Simulation summary

| compound | functional | net spin moment [Bohr magnetons per atom] |
|---|---|---|
| α-SrCN2 | r²SCAN | 0.0 |